Simulation summary

r2SCAN predicts that an O atom (bonded to 1 In and 2 Ga; 3.55 Å from the defect) at interstitial H (charge -1; as H on metal; nearest metals Zn at 1.6 Å, Zn at 1.7 Å, Ga at 2.5 Å, Ga at 2.8 Å and In at 3.5 Å) in non-crystalline InGaZnO4 (remark: such values missed their lab check; a learned potential made the glass; usually not the lowest form at this charge; includes a lasting rearrangement of the glass) has an oxygen-17 quadrupolar coupling C_Q of 5.41 MHz and an EFG asymmetry parameter η of 0.27.